{"formula": "monoclinic NbMo₃S₄Se₄", "sg": "Pm", "xc": "PBE+D3(BJ)", "formation enthalpy [eV atom⁻¹]": -0.9}
{"formula": "tetragonal ordered Hf₀.₅Ti₀.₅O₂", "sg": "I4₁md", "case": "+0.75% (001) biaxial strain", "xc": "DFT-LDA", "hole effective mass m_h* harmonically averaged over directions [m_e]": 2.268, "strain energy E_s [meV/atom]": 1.580, "mean in-plane normal stress in the tension-positive convention [GPa]": 2.959}